| crystal | case | method | remark | result |
|---|---|---|---|---|
| H2O(ads) → OH(ads) + H(ads) on Ir(111) at a Cl precoverage of 7.8 nm⁻² | surface cell area 1.03 nm² | harmonic transition-state theory on RPBE//rev-vdW-DF2 | the layer rearranges into a higher form than its reference, and a lower one may exist; the search may have missed a lower arrangement of the layer | log₁₀ of the forward rate constant kf (s⁻¹) at 200 °C -2.6; log₁₀ of the forward rate constant kf (s⁻¹) at 300 °C 0.1; log₁₀ of the forward rate constant kf (s⁻¹) at 400 °C 2.1; log10 of the backward rate constant in site⁻¹ s⁻¹ at 300 °C and unit coverages 9.5; log10 of the reactive sticking probability at 300 °C, assuming no blocking by the layer -15.4 |
| reaction CH3CH(CH3)NCHCHNC(CH3)CH3* + O* → CH3CH(CH3)NCHCNC(CH3)CH3* + OH* on the Ni(111) surface | - | harmonic transition-state theory on RPBE//rev-vdW-DF2 | - | log10 of the site-normalized forward rate constant in s⁻¹ at unit coverages, 200 °C 4.2; log10 of the site-normalized forward rate constant in s⁻¹ at unit coverages, 300 °C 5.9; log10 of the site-normalized forward rate constant in s⁻¹ at unit coverages, 400 °C 7.0; log10 of the backward rate constant in site⁻¹ s⁻¹ at 300 °C and unit coverages 4.8 |
| Al(CH3CH(CH2)CH3)Cl* → AlCl* + CH3CH(CH2)CH3* on the Al/Ru-terminated RuAl(110) surface | - | harmonic transition-state theory on rev-vdW-DF2 | this method missed its lab check on barriers | log₁₀ of the forward rate constant kf (s⁻¹) at 200 °C 9.6; log₁₀ of the forward rate constant kf (s⁻¹) at 300 °C 10.1; log₁₀ of the forward rate constant kf (s⁻¹) at 400 °C 10.4; log10 of the backward rate constant in site⁻¹ s⁻¹ at 300 °C and unit coverages 8.5 |
| *RuCl2(CO)3 → *RuCl(CO)3 + *Cl on NH*-precovered Ru(0001), 7.9 NH* nm⁻² | surface cell area 1.02 nm² | harmonic transition-state theory on RPBE//rev-vdW-DF2 | the layer rearranges into a higher form than its reference, and a lower one may exist; the barrier may be too high, as the path starts above the reactants' lowest state; may be too fast, as any rise to the separated fragments isn't counted | log₁₀ of the forward rate constant kf (s⁻¹) at 200 °C 7.7; log₁₀ of the forward rate constant kf (s⁻¹) at 300 °C 8.7; log₁₀ of the forward rate constant kf (s⁻¹) at 400 °C 9.4 |
| elementary step CH3CH2I* → C2H5* + I* on the Rh(111) surface precovered by 2.5 Me-amd nm⁻² | 1.57 nm² cell, Me-amd: N,N'-dimethylacetamidinate | harmonic transition-state theory on optB88-vdW//rev-vdW-DF2 | the same calculation in rev-vdW-DF2 missed its lab check on clean surfaces' barriers | log₁₀ of the forward rate constant kf (s⁻¹) at 200 °C 8.6; log₁₀ of the forward rate constant kf (s⁻¹) at 300 °C 9.2; log₁₀ of the forward rate constant kf (s⁻¹) at 400 °C 9.6; log10 of the backward rate constant in site⁻¹ s⁻¹ at 300 °C and unit coverages -4.0 |
| reaction Al(CH3)3I(a) + Cu(a) → Al(CH3)2I(a) + Cu(CH3)(a) on Al/Cu-terminated (001) η2-CuAl (axis setting b < c < a) | - | harmonic transition-state theory on rev-vdW-DF2 | this method missed its lab check on barriers; the barrier may be too low, as DFT didn't follow the whole path | log10 of the site-normalized forward rate constant in s⁻¹ at unit coverages, 200 °C 8.9; log10 of the site-normalized forward rate constant in s⁻¹ at unit coverages, 300 °C 9.7; log10 of the site-normalized forward rate constant in s⁻¹ at unit coverages, 400 °C 10.2; log10 of the backward rate constant in site⁻¹ s⁻¹ at 300 °C and unit coverages 2.5 |
| the reaction CH2CH* → CH2C* + H* on Al/Cu-terminated θ-CuAl2(101) | - | harmonic transition-state theory on optB88-vdW//rev-vdW-DF2 | the same calculation in rev-vdW-DF2 missed its lab check on barriers; the surface itself rearranges | log₁₀ of the forward rate constant kf (s⁻¹) at 200 °C -2.4; log₁₀ of the forward rate constant kf (s⁻¹) at 300 °C 0.3; log₁₀ of the forward rate constant kf (s⁻¹) at 400 °C 2.2; log10 of the backward rate constant in site⁻¹ s⁻¹ at 300 °C and unit coverages 3.8 |
| reaction Si2H6* → SiH3SiH2* + H* on Si-terminated CoSi2(111) precovered with 4.0 (Cp) per nm² | surface cell area 1.49 nm² | harmonic transition-state theory on RPBE//rev-vdW-DF2 | the layer has a lower arrangement that the search missed; the reactant is unbound in this method, so this means little | log₁₀ of the forward rate constant kf (s⁻¹) at 200 °C -7.0; log₁₀ of the forward rate constant kf (s⁻¹) at 300 °C -3.8; log₁₀ of the forward rate constant kf (s⁻¹) at 400 °C -1.5 |
| reaction MoH2Cp2* → MoH2(cyclo[CCHCHCHCH])(Cp)* + H* on Mo(110) precovered with 4.6 NH per nm² | surface cell area 1.75 nm² | harmonic transition-state theory on RPBE//rev-vdW-DF2 | an adsorbate's ring lies on the surface, and has nearly left its metal; the barrier may be too high, as the path starts above the reactants' lowest state; may be too fast, as any rise to the separated fragments isn't counted | log₁₀ of the forward rate constant kf (s⁻¹) at 200 °C 0.8; log₁₀ of the forward rate constant kf (s⁻¹) at 300 °C 3.0; log₁₀ of the forward rate constant kf (s⁻¹) at 400 °C 4.6 |
| reaction Al(CH3CH(CH2)CH3)2Cl* → Al(CH3CH(CH2)CH3)Cl* + CH3CH(CH2)CH3* on Al-terminated D023-ZrAl3(110) | - | harmonic transition-state theory on rev-vdW-DF2 | this method missed its lab check on barriers; no saddle, as the path falls straight to the products | log₁₀ of the forward rate constant kf (s⁻¹) at 200 °C 13.0; log₁₀ of the forward rate constant kf (s⁻¹) at 300 °C 13.1; log₁₀ of the forward rate constant kf (s⁻¹) at 400 °C 13.0; log10 of the backward rate constant in site⁻¹ s⁻¹ at 300 °C and unit coverages 9.6; log10 of the reactive sticking probability at 300 °C 0.0 |
| loss of one H atom from adsorbed CHNH2 to the surface, forming CNH2* and H*, on Al-terminated NiAl(100) | - | harmonic transition-state theory on RPBE//rev-vdW-DF2 | - | log₁₀ of the forward rate constant kf (s⁻¹) at 200 °C 1.7; log₁₀ of the forward rate constant kf (s⁻¹) at 300 °C 3.9; log₁₀ of the forward rate constant kf (s⁻¹) at 400 °C 5.4; log10 of the backward rate constant in site⁻¹ s⁻¹ at 300 °C and unit coverages 8.5 |
| splitting of Hf(HCl)(NH2)Cl2* into Hf(NH2)Cl2* + HCl* on the mixed hafnium/nitrogen-terminated HfN(100) surface | - | harmonic transition-state theory on optB88-vdW//rev-vdW-DF2 | the same calculation in rev-vdW-DF2 missed its lab check on barriers; freeing the products takes more than this barrier; a reactant or product has no intact minimum; further bonds break past the saddle | log₁₀ of the forward rate constant kf (s⁻¹) at 200 °C 9.7; log₁₀ of the forward rate constant kf (s⁻¹) at 300 °C 10.2; log₁₀ of the forward rate constant kf (s⁻¹) at 400 °C 10.5 |
| dissociation of adsorbed Ni(PF3)4 into adsorbed Ni(PF3)3 and PF3 on the Ni/Si-terminated NiSi(111) surface bearing 5.2 Cl atoms per nm² | surface cell area 1.54 nm² | harmonic transition-state theory on rev-vdW-DF2 | this method missed its lab check on clean surfaces' barriers; the barrier may be too high, as the path starts above the reactants' lowest state; the layer rearranges into a higher form than its reference, and a lower one may exist; the search may have missed a lower arrangement of the layer; may be too fast, as any rise to the separated fragments isn't counted | log₁₀ of the forward rate constant kf (s⁻¹) at 200 °C -2.4; log₁₀ of the forward rate constant kf (s⁻¹) at 300 °C 0.5; log₁₀ of the forward rate constant kf (s⁻¹) at 400 °C 2.6; log10 of the reactive sticking probability at 300 °C, assuming no blocking by the layer -12.6 |
| elementary reaction HfF4(ads) + SiCl3(ads) → HfF3(ads) + SiCl3F(ads) on the Si-terminated (210) surface of HfSi in the b < c < a setting | - | harmonic transition-state theory on rev-vdW-DF2 | this method missed its lab check on barriers; further bonds break past the saddle | log10 of the site-normalized forward rate constant in s⁻¹ at unit coverages, 200 °C -10.1; log10 of the site-normalized forward rate constant in s⁻¹ at unit coverages, 300 °C -5.8; log10 of the site-normalized forward rate constant in s⁻¹ at unit coverages, 400 °C -2.8; log10 of the backward rate constant in site⁻¹ s⁻¹ at 300 °C and unit coverages 13.1 |
| reaction H2* → 2 H* on Si-terminated NiSi2(111) precovered with 9.5 Cl per nm² | surface cell area 1.15 nm² | harmonic transition-state theory on r2SCAN+rVV10//rev-vdW-DF2 | the same calculation in rev-vdW-DF2 missed its lab check on clean surfaces' barriers; the surface itself rearranges; DFT didn't follow the whole path | log₁₀ of the forward rate constant kf (s⁻¹) at 200 °C 0.4; log₁₀ of the forward rate constant kf (s⁻¹) at 300 °C 2.0; log₁₀ of the forward rate constant kf (s⁻¹) at 400 °C 3.2; log10 of the backward rate constant in site⁻¹ s⁻¹ at 300 °C and unit coverages 2.9; log10 of the reactive sticking probability at 300 °C, assuming no blocking by the layer -9.8 |
| decomposition of adsorbed Mo(NH2)(PF3)5 to adsorbed Mo(NH2)(PF3)4 and PF3 over the Mo/N-terminated (001) surface of β-Mo2N | - | harmonic transition-state theory on rev-vdW-DF2 | this method missed its lab check on barriers | log₁₀ of the forward rate constant kf (s⁻¹) at 200 °C 4.9; log₁₀ of the forward rate constant kf (s⁻¹) at 300 °C 6.3; log₁₀ of the forward rate constant kf (s⁻¹) at 400 °C 7.2; log10 of the backward rate constant in site⁻¹ s⁻¹ at 300 °C and unit coverages -15.4 |